Simulation summary

Compound; Symmetry; System; Theory; Remark; Result; observed
K9Pb; P-6m2; -; DFT-r2SCAN; -; magnetization M 0.04 μ_B/atom; -
ZrIn; R-3m; no spin; DFT-r2SCAN; -; formation energy per atom -0.34 eV atom⁻¹; -
KCuCoSe2; I-4m2; -; DFT-r2SCAN; -; "maximum local moment m_max 2.21 μ_B; spontaneous magnetization 0.00 T"; -
CuZnI3; C2221; -; r2SCAN+rVV10; -; average volume per atom 31.9 A^3/atom; -
TaSi2; Cmcm; -; r2SCAN+rVV10; -; magnetization M 0.00 μ_B/atom; -
BeHF; C2/m; -; DFT-HSE06; -; theoretical minimum direct band gap 6.85 eV; -
PdTa2Se6; C2/m; -; optB86b-vdW; -; formation energy per atom -0.69 eV atom⁻¹; -
Pt2NiSi; Fmmm; -; DFT-r2SCAN; -; bulk modulus B 225 GPa; -
CrOsO4; P2/c; -; DFT-r2SCAN; -; magnetization M 0.00 μ_B/atom; -
Ag3AuTe2; P-1; -; r2SCAN+rVV10; -; formation energy per atom -0.05 eV atom⁻¹; -
K3NaW2Tc2O12; I-42d; -; r2SCAN+rVV10; -; formation energy per atom -2.19 eV atom⁻¹; -
CsTaWO6; Ima2; -; DFT-r2SCAN; -; theoretical Eg 3.55 eV; CsTaWO6 (defect pyrochlore, Fd-3m): optical gap 3.8 eV (powder, undoped)
NiCo2ReO6; R3; -; r2SCAN+U; -; average volume per atom 10.4 A^3/atom; -
ScRhF6; R-3; -; DFT-r2SCAN; -; "modulus of rigidity (G) 30 GPa; elastic modulus (E) 65 GPa"; -
Na2OsTaO6; C2/m; -; DFT-r2SCAN; -; magnetization M 0.00 μ_B/atom; -
RbFeBr2F; I4/mmm; -; DFT-r2SCAN; -; theoretical minimum direct band gap 0.90 eV; -
MgFeTi2O6; R3; -; DFT-PBE; -; formation energy per atom -2.56 eV atom⁻¹; -
Sc2Fe3Al; P63/mmc; -; DFT-r2SCAN; -; "mass per unit volume 5.15 g cm⁻³; energy relative to competing phases 9 meV atom⁻¹; crystal binding energy relative to isolated atoms 4.53 eV atom⁻¹; N(EF) 0.67 per eV per atom"; -
LiCuMnSe2; Fdd2; -; DFT-r2SCAN; -; "mass per unit volume 4.62 g cm⁻³; energy relative to competing phases 40 meV atom⁻¹; crystal binding energy relative to isolated atoms 3.56 eV atom⁻¹"; -
YCu2BeSi; I4mm; -; DFT-PBE; -; bulk modulus B 108 GPa; -
CuBr; Fm-3m; -; DFT-HSE06; -; theoretical Eg 1.99 eV; CuBr (F-43m): band gap 3.08 eV (direct)
Pb2MnF6; Cmce; -; r2SCAN+U; -; formation energy per atom -2.68 eV atom⁻¹; -
LaEuTi2O6; Imm2; -; DFT-r2SCAN; the magnetic order is undecided; "maximum local moment m_max 6.63 μ_B; spontaneous magnetization 0.64 T; modulus of the electron spin polarization P(EF) 4 %; energy gain of the FM state over the most stable alternative spin configuration 3 meV per magnetic atom"; -
Ag2SnSiSe4; I222; -; r2SCAN+rVV10; -; formation energy per atom -0.32 eV atom⁻¹; -